Calculated properties

[r2SCAN meta-GGA] GaN (wurtzite), B content 8.33% of cation sites, (0001) epitaxial film, +1% biaxial strain, alloy modeled by one Ga44B4N48 SQS (remark: the same calculation in r2SCAN+rVV10 missed its lab check): optical permittivity perpendicular to c = 5.45, optical permittivity along c = 5.54
[rev-vdW-DF2] atomic H on the ferromagnetic Ni(111) surface, hydrogen coverage of 2.1 nm⁻², most stable position (remark: this method missed its lab check on pure metals): adsorption energy (H taken from gaseous ½ H2, negative if exothermic) = -0.54 eV
[r²SCAN+rVV10] HfO2 + 6.25 at.% Si (cation basis), orthorhombic Pbca, antipolar, on a (001) polar-phase template at -1% epitaxial strain, in its own energetically favored orientation, one Hf30Si2O64 quasirandom configuration (remark: not checked against measurements): shortest edge of the pseudocubic cell = 4.938 Å, middle edge of the pseudocubic cell = 5.043 Å, longest edge of the pseudocubic cell = 5.217 Å
[PBE0-D3(BJ)//ωB97X-D3(BJ)] the gas-phase ion-pair formation e⁻ + AlH3(OMe2) → AlH2(OMe2)⁺ + H⁻ + e⁻ (remark: not checked against measurements): thermochemical threshold energy at 0 K = 8.28 eV
[PBE0-D3(BJ)//ωB97X-D3(BJ)] gas-phase ion-pair formation e⁻ + Si(NMe2)(OMe) → Si(NMe2)⁺ + OCH3⁻ + e⁻ (remark: not checked against measurements): thermochemical threshold energy at 0 K = 9.48 eV
[DD-r²SCAN] cubic yttrium oxide, aluminum-on-yttrium substitution, most favourable atomic arrangement for each defect charge (remark: not checked against measurements): relaxation volume (charge -1, Fermi level at the valence band top) = -10.0 Å³, relaxation volume (charge -1, Fermi level at the conduction band bottom) = -14.6 Å³
[ωB97M-V//ωB97X-D3(BJ)] gas-phase dissociative ionization e⁻ + RuCpEt → RuEt + Cp⁺ + 2 e⁻ (remark: not checked against measurements; a species has a lower, rearranged form): thermochemical threshold energy at 0 K = 12.54 eV
[ωB97M-V/SMD//B3LYP-D4 with no outer waters] the aqueous conversion of [Mn(C2H4NO2)(H2O)4]⁺ (octahedral, sextet, ligand bound by 1 amine N and 1 carboxyl O) to [Mn(C2H4NO2)(H2O)3]⁺ (trigonal bipyramidal, sextet, ligand bound by 1 amine N and 1 carboxyl O), balanced by liquid water; ligand, in any protonation state: glycinate (remark: not checked against measurements): standard Gibbs energy change at 25 °C = 12.6 kJ/mol
[r²SCAN+rVV10] polar orthorhombic (Pca21) Hf0.5Zr0.5O2 with Ta on 6.25% of the cation sites and N on 3.12% of the anion sites, σ = 0, Hf15Zr15Ta2O62N2 SQS (one configuration), homogeneous P reversal through Pbcm, O anions traversing the metal planes: mean travel of the anions relative to the cations = 0.692 Å, effective charge of an anion over its travel = -2.03 e
[scalar-relativistic r²SCAN] an isolated pair of neutral Y and Ru atoms, lowest electronic state found, relative to the separate atoms (remark: not checked against measurements): interaction energy (0.7 Å apart) = 839.6 eV, interaction energy (0.8 Å apart) = 509.7 eV, interaction energy (0.9 Å apart) = 305.0 eV, interaction energy (1 Å apart) = 181.7 eV, interaction energy (1.1 Å apart) = 108.4 eV, interaction energy (1.2 Å apart) = 64.13 eV
[DFT-LDA] B1-phase AlN with Yb occupying 4.17% of cation sites, no applied stress, one SQS realization with cell contents Al46Yb2N48 (remark: the same calculation in HSE06 missed its lab check; 4f levels left out): calculated band gap (counting any defect levels) = 3.96 eV
[RPBE//r²SCAN+rVV10] bare C54-TiSi2(001), reaction MoO2(acac)2 → MoO(acac)2* + O* (with further changes of bonds; MoO2(acac)2 = bis(acetylacetonato)dioxomolybdenum), 1.57 nm² cell (remark: not checked against measurements; its electronic state is in doubt; other bonds change too; the slab has a lower form): reaction energy (from the separated reactants to the adsorbed products) = -3.17 eV
[r²SCAN+rVV10] •Si≡Si3 defect near the HfSiO4/Si(001) interface, 0.6 Å into the Si from interface 1, the upper (001) face of Si against HfSiO4, total charge 0, reaction: Si• + HF → Si-F + H (remark: one path at one site in one model; the released atom ends up bonded, not free; more than one step, with one saddle converged; not checked against measurements): energy of the transition state relative to the neutral dangling bond alone and HF in the gas = 0.59 eV
[rev-vdW-DF2] the reaction CHCCHCCH* + O* → CHCCHCC* + OH* on Ru(0001) (remark: not checked against measurements): reaction energy (each species adsorbed separately) = 0.80 eV
[LAK on r²SCAN geometries] InGaZnO4 in the amorphous state, In atom (bonded to 5 O; 2.65 Å from the defect) at interstitial H (charge +1; as a hydroxyl; nearest metals Ga at 2.5 Å, Ga at 2.6 Å, In at 2.6 Å, Ga at 2.9 Å and Zn at 3.1 Å) (remark: such values missed their lab check, which had only other elements; a learned potential made the glass): quadrupole coupling C_Q of ¹¹⁵In = 321 MHz
[PBE0-D3(BJ)//ωB97X-D3(BJ)] the gas-phase ion-pair formation e⁻ + CrI2 → CrI⁺ + I⁻ + e⁻ (remark: not checked against measurements): thermochemical threshold energy at 0 K = 7.40 eV